First-principles data

CsLi4BrCl4 (Amm2) | r2SCAN | average volume per atom 24.3 A^3/atom
K2Pd3Te4 (Fddd) | r2SCAN | average volume per atom 30.4 A^3/atom
CsYZnSe3 (Cmcm) | r2SCAN, of the electrons alone, at long wavelengths | birefringence 0.304 | refractive index 2.244
Y2PBr2 (P-3m1) | PBEsol | phonon-limited resistivity along the most conductive direction at 300 K 18.60 uOhm cm | electrical resistivity anisotropy ratio (max/min) 73.18 | phonon contribution to the electrical resistivity at 77 K (Ziman formula) 4.18 uOhm cm | temperature coefficient of the phonon-limited resistivity at 300 K 0.37 % per K | Drude relaxation time at 300 K 15.9 fs | Drude plasma frequency ωp from PBEsol 3.33 eV
CuNBr (P-3m1) | the Bethe-Salpeter equation for an X-ray absorption spectrum (on r2SCAN's bands) | BSE absorption cross-section at the first N K-edge peak 10.903 Mb
LaAl3C3 (P63/mmc) | r2SCAN | average volume per atom 13.4 A^3/atom
NbRu3B (Pm-3m) | r2SCAN | mass density 10.19 g/cm³ | signed distance to the hull of all other phases (positive above) 98 meV/atom | cohesive energy (E_coh) 6.60 eV/atom | D(EF) 0.28 per eV per atom
LaOs3Si2 (P6/mmm) | r2SCAN | formation energy per atom -0.40 eV/atom
nitrosyl fluoride (P212121) | r2SCAN+D4 | net magnetization 0.00 Bohr magnetons per atom
Zr2CuAl (Fm-3m) | PBE | formation energy per atom -0.27 eV/atom
K2BrCl5 (C2/m) | HSE06, on the structure from r2SCAN+rVV10, of the electrons alone, at long wavelengths | optical birefringence from the HSE06 hybrid functional 0.739 | n (HSE06) 1.789
Au2AgIn (Pmmn) | r2SCAN | calculated E_gap 0.00 eV
tungsten hexaiodide (R-3) | r2SCAN with spin-orbit coupling | Eg (r2SCAN+SOC) 0.00 eV | non-trivial energy gap calculated with r2SCAN 0.00 eV
CsGaGe5AsTe (Amm2) | r2SCAN | net magnetization 0.00 Bohr magnetons per atom
Rb2W4O13 (Cmm2) | r2SCAN | net magnetization 0.00 Bohr magnetons per atom
TaSbO4 (Pna21) | an optimally tuned hybrid (PBE-based, with a spin-orbit correction) | calculated energy difference ΔEg between the smallest direct and fundamental band gaps using the optimally tuned (OT) hybrid 0.01 eV